r2SCAN+rVV10 gives a cluster of 6 Fe atoms on the bare RuAl(110) surface (non-reacted adsorption configuration) (remark: this method missed its lab check; the program warned about an electronic state; the slab's magnetism may be an artefact; its magnetic state differs between methods) an energy of the non-flat (heaped or upright) geometry referenced to the flat-lying geometry of 0.96 eV.
HSE06+D3(BJ)//r2SCAN+rVV10 predicts that a 6-atom Zn cluster adsorbed on H-passivated Si(100)-2×1, one H bonded to every dimer atom (non-reacted adsorption configuration) (remark: the same calculation in r2SCAN+rVV10 missed its lab check; a lower flat form between the capping groups may have been missed; a larger cell may hold a lower, longer shape; rests on an intact structure that is metastable against reacting with the surface; the flat form isn't level) has an energy of the non-flat (heaped or upright) geometry referenced to the flat-lying geometry of -0.60 eV.
rev-vdW-DF2 predicts that zinc cluster (n = 5) on a monolayer WS2 support (non-reacted adsorption configuration) (remark: the same calculation in r2SCAN+rVV10 missed its lab check; a larger cell may hold a lower, longer shape) has an energy of the non-flat (heaped or upright) geometry referenced to the flat-lying geometry of 0.03 eV.
rev-vdW-DF2 predicts that a supported Rh6 cluster on SiO2(101) in the α-cristobalite phase (NH2 density 4.9 nm⁻²) (non-reacted adsorption configuration) (remark: the same calculation in r2SCAN+rVV10 missed its lab check; may include a change of the surface itself; the surface is metastable, as it has a lower form; the flat form isn't level) has an energy of the non-flat (heaped or upright) geometry referenced to the flat-lying geometry of -1.08 eV.
RPBE gives a 6-atom Mn cluster on Ir(111) (unreacted with the surface) (remark: the same calculation in r2SCAN+rVV10 missed its lab check; the heaped form may be barely stable, or a saddle) an energy of the non-flat (heaped or upright) geometry referenced to the flat-lying geometry of 1.17 eV.
r2SCAN+rVV10 predicts that a supported Mg_4 cluster on the θ-TaN(0001) surface with a complete NH layer in the next N positions (non-reacted adsorption configuration) (remark: this method missed its lab check; rests on an intact structure that is metastable against reacting with the surface; the program warned about an electronic state; the slab's magnetism may be an artefact; an idealized termination) has an energy of the non-flat (heaped or upright) geometry referenced to the flat-lying geometry of 0.04 eV.
r2SCAN+rVV10 predicts that Mg_5 on clean monoclinic HfO2(-111) (non-reacted adsorption configuration) (remark: this method missed its lab check) has an energy of the non-flat (heaped or upright) geometry referenced to the flat-lying geometry of 0.04 eV.
rev-vdW-DF2 predicts that a 3-atom Sb cluster on monolayer 1T-HfS2 (unreacted with the surface) (remark: the same calculation in r2SCAN+rVV10 missed its lab check) has an energy of the non-flat (heaped or upright) geometry referenced to the flat-lying geometry of 1.20 eV.